With MACE-MPA-0 (machine-learned potential), we obtain for neutral antisite Fe on the Li sublattice in LiFeP (space group P4/nmm, No. 129) (pure-element reservoirs, 24-atom supercell) a formation energy of 1.48 eV. With SevenNet-l3i5 (machine-learned potential), we obtain for a neutral O vacancy (site 3 of 4) in Mg5ZnO6 (space group Cmmm, No. 65) (pure-element reservoirs, 24-atom supercell) a formation energy of 5.45 eV. With DFT (LDA), we obtain for a neutral N vacancy (next to 3 Si) in Ge3Si3N8 (space group R3, No. 146) (pure-element reservoirs, 28-atom supercell) (remark: doubtful: it includes the strain energy of another functional's geometry) a formation energy of 6.09 eV. Calculations on a neutral Ti interstitial in WTiC2 (space group P-6m2, No. 187) (pure-element reservoirs, 32-atom supercell) with DFT-PBE (remark: doubtful: it includes the strain energy of another functional's geometry) yield a formation energy of 2.79 eV. Calculations on a neutral C vacancy (site 2 of 2) in 4H-SiC ((0001) biaxial strain ε = -0.75%, 32-atom cell, C-rich limit) with DFT (LDA) (remark: doubtful: it includes the strain energy of another functional's geometry) yield a formation energy of 4.08 eV. With SevenNet-l3i5 (machine-learned potential), we obtain for a neutral Sr vacancy in BaSrTi2O6 (space group R3m, No. 160) (pure-element reservoirs, 40-atom supercell) a formation energy of 8.23 eV. Calculations on neutral antisite Pt on the Ti sublattice in ZrTiPt2Sn2 (space group R3m, No. 160) (pure-element reservoirs, 24-atom supercell) with DFT-r2SCAN yield a formation energy of 3.76 eV. With r²SCAN+rVV10, we obtain for neutral antisite Ga on the Sb sublattice (next to 3 Ga and 1 In) in In2GaSbAs2 (space group P3m1, No. 156) (pure-element reservoirs, 36-atom supercell) (remark: doubtful: it includes the strain energy of another functional's geometry) a formation energy of 1.37 eV. Calculations on neutral antisite Nb on the Ta sublattice in TaNbC2 (space group Pmm2, No. 25) (pure-element reservoirs, 32-atom supercell) with DFT-PBEsol yield a formation energy of 0.06 eV. With optB88-vdW, we obtain for the neutral H interstitial in SrRuO3 (space group Cmcm, No. 63) (pure-element reservoirs, 30-atom supercell) (remark: doubtful: it includes the strain energy of another functional's geometry) a formation energy of -0.09 eV. Calculations on a neutral Sn vacancy (next to 6 Se) in Sn3SSe2 (space group P-3m1, No. 164) (pure-element reservoirs, 24-atom supercell) with rev-vdW-DF2 (remark: doubtful: it includes the strain energy of another functional's geometry) yield a formation energy of 0.98 eV. Calculations on neutral antisite Si on the Ge sublattice (site 2 of 4) in Si8CGe7 (space group P1, No. 1) (pure-element reservoirs, 32-atom supercell) with DFT-r2SCAN yield a formation energy of 0.00 eV. With DFT-PBEsol, we obtain for a neutral Si vacancy (site 2 of 2) in GeSi3O8 (space group Cmmm) (24-atom cell, from the pure elements) a formation energy of 14.23 eV. With rSCAN, we obtain for a neutral O interstitial in Sc2TiSiO7 (space group Cm, No. 8) (pure-element reservoirs, 33-atom supercell) (remark: doubtful: it includes the strain energy of another functional's geometry) a formation energy of 0.87 eV. With DFT-r2SCAN, we obtain for a neutral P vacancy (site 2 of 6) in β-RuP4 (space group P-1, No. 2) (30-site supercell, μ_P at the P-rich limit) (remark: doubtful: it includes the strain energy of another functional's geometry) a formation energy of 3.06 eV. Calculations on neutral antisite Ni on the Fe sublattice in L10 NiFe (32-site supercell, μ_Fe at the Fe-rich limit) with DFT-PBEsol yield a formation energy of 0.10 eV.